Simulation summary

rSCAN gives a CsC8(10-10) slab in P6/mmm, hexagonal (8.6 Å slab) a density of states within about 0.2 eV of the Fermi level of 0.509 states/eV per atom. DFT (PBEsol) gives the (110) surface of BaScZn2 in P4/mmm (5.0 Å film) a density of states within about 0.2 eV of the Fermi level of 1.052 states/eV per atom. hybrid DFT (HSE06) predicts that the (100) surface of MnAu2Sn6 in Immm (9.0 Å film) has a density of states within about 0.2 eV of the Fermi level of 0.391 states/eV per atom, a spin polarisation near the Fermi level of -2.14 % and a largest spin moment on one atom of 4.390 μB. r2SCAN+SOC predicts that an isolated sheet of IrPt2S6 in C2/m, monoclinic (2-layer) has a density of states within about 0.2 eV of the Fermi level of 0.372 states/eV per atom. DFT (PBEsol) predicts that a MnZn2N3(100) slab in Cmc2_1, orthorhombic (9.4 Å slab) (remark: not the ground state) has a density of states within about 0.2 eV of the Fermi level of 0.296 states/eV per atom, a spin polarisation near the Fermi level of -26.01 % and a largest spin moment on one atom of 1.356 μB. hybrid DFT (HSE06) gives PdNiIn2Bi in P3m1, trigonal a density of states within about 0.2 eV of the Fermi level of 0.372 states/eV per atom. DFT (PBEsol) predicts that the (11-20) surface of NbAu2 in P6/mmm (11.6 Å film) has a density of states within about 0.2 eV of the Fermi level of 0.884 states/eV per atom. MS1 predicts that a MgTaPt2(110) slab in P4/mmm, tetragonal (12.1 Å slab) has a density of states within about 0.2 eV of the Fermi level of 0.609 states/eV per atom. hybrid DFT (HSE06) predicts that a CaPd2Sn(10-10) slab in P6_3/mmc, hexagonal (3.9 Å slab) (remark: doubtful) has a density of states within about 0.2 eV of the Fermi level of 0.433 states/eV per atom. DFT (r2SCAN) gives NbMo2Pt in Ama2 a density of states within about 0.2 eV of the Fermi level of 1.090 states/eV per atom. hybrid DFT (HSE06) gives a Mn2CoZn(110) slab in P4mm, tetragonal (4.0 Å slab) a density of states within about 0.2 eV of the Fermi level of 0.372 states/eV per atom, a spin polarisation near the Fermi level of -27.15 % and a largest spin moment on one atom of 3.940 μB. DFT (r2SCAN) gives an Ag3Ga2(10-11) slab in R-3, rhombohedral (12.0 Å slab) (remark: doubtful) a density of states within about 0.2 eV of the Fermi level of 0.285 states/eV per atom.